Simulation summary

PBE gives rhombohedral Sc₃InN₄ in R-3m (uniaxial [1-100] strain of +1.2%) a calculated band gap of 0.68 eV.
WC gives open-framework silicon (Si24) in Cmcm (remark: doubtful: it includes the strain energy of another functional's geometry) an energy relative to the diamond cubic phase of 95.91 meV per atom.
PBEsol gives trigonal HfW₂CN₂ in P3m1 (under an applied pressure of 12 GPa) a near-Fermi-level density of states (DOS, window half-width ≈ 0.2 eV) of 0.414 states/eV per atom.
r2SCAN+rVV10 predicts that MnRh2Ti in Fm-3m has a total magnetic moment per atom of 1.23 μB/atom.
PET-OMAD-S (machine-learned potential) gives hexagonal KY₃S₃TeSe in P-6 a ΔE_f of -1.34 eV/atom.
PBEsol gives orthorhombic BaPbSn₂O₆ in Pmm2 (remark: doubtful) a hole conductivity effective mass (directional harmonic mean) of 1.351 m0.
rev-vdW-DF2 gives tetragonal Ge₃Si in P-4m2 ([001] axis strained by +2%, remaining dimensions unchanged) a lowest zone-centre optic mode frequency (negative when imaginary) of 84.27 cm-1.
PBEsol gives TaNb2N3 in R32 a lowest zone-centre optic mode frequency (negative when imaginary) of 247.0 cm-1.
PBEsol+U gives orthorhombic NaLiFe₂F₆ in Amm2 (uniaxial [100] strain of +1%) a total magnetic moment per atom of 0.80 μB/atom.
PBEsol gives trigonal CsVMo₂O₈ in P-3m1 a highest spin moment of any atom of 1.530 μ_B.
LDA predicts that InBAsSb in R3m has a volume per atom of 20.4 Å³/atom.
PBEsol predicts that tetragonal Ca₂MnZnO₆ in P4/mmm has a total magnetic moment per atom of 0.20 μB/atom.
PBEsol gives SnGe3 in P-3m1 (+1.5% biaxial strain in the (0001) plane) a volume per atom of 26.3 Å³/atom.
PBE predicts that monoclinic GaAl₂BN₄ in Cm has a volume per atom of 9.7 Å³/atom.
r2SCAN gives tetragonal Cu₁₅Al₄ in P4/mmm a near-Fermi-level density of states (DOS, window half-width ≈ 0.4 eV) of 0.288 states/eV per atom.
PBE gives cubic Rb₃ScI₆ in Fm-3m a ρ_calc of 3.426 g cm⁻³, a ⟨d_NN⟩ of 3.272 angstrom, an a of 12.72 angstrom and an average distance from the Rb site to the atoms in its nearest-neighbour shell of 4.301 angstrom.
PBEsol predicts that hexagonal ZrVN₂ in P-6m2 (under an applied pressure of 7.5 GPa) has a near-Fermi-level density of states (DOS, window half-width ≈ 0.2 eV) of 0.467 states/eV per atom and an average Fermi velocity of 3.183 10⁵ m/s.
PBE predicts that monoclinic KLaZrTiO₆ in P2/m has a bulk modulus B_0 of 161 GPa.
GFN1-xTB (tight binding) gives a nanosheet of WSSe a lowest zone-centre optic mode frequency (negative when imaginary) of 212.7 cm-1.
LDA predicts that tetragonal Ir₂Pd in I4/mmm (+1.6% biaxial strain in (001), no Poisson relaxation) has a calculated band gap of 0.00 eV.
LDA predicts that VWCr2N2 in P4mm (remark: doubtful) has a calculated band gap of 0.00 eV.
r2SCAN+rVV10 predicts that monoclinic ZrPdS₄ in P2/m (under biaxial strain of +2.4% in the (100) plane) has an E_strain of 9.872 meV per atom and a mean in-plane normal stress in the tension-positive convention of 3.149 GPa.
PBEsol predicts that hexagonal TiGeC₂ in P6₃mc (remark: without LO-TO splitting) has an ω_max(Γ) of 754 cm-1.
PET-OMat-S (machine-learned potential) gives rhombohedral HfWCN in R3m a bulk modulus B_0 of 293 GPa.